- HfCp2Cl2 adsorbed on amorphous Si3N4 with 4.3 NH2 and 4.3 NH per nm², non-dissociative adsorption, θ = 0.86 nm⁻²: r²SCAN+rVV10 (remark: one small patch, and a learned potential made the glass; the surface is metastable, as it has a lower form) closest nonbonded contact between adsorbate H and surface N 2.30 Å, largest change in d(Hf–Cl) from the free to the adsorbed molecule 0.046 Å, largest change in d(Hf–C) from the free to the adsorbed molecule -0.036 Å